Calculations on a (100) slab of Y₆Zn₂₃ (#225) (top layer Y₄Zn₃, then 4 Zn) with r²SCAN yield a work function of 3.42 eV. With r²SCAN, we obtain for a (10-11) slab of NaYbS₂ (#166) (top layer a half-occupied layer of Na, then S) a work function of 4.93 eV.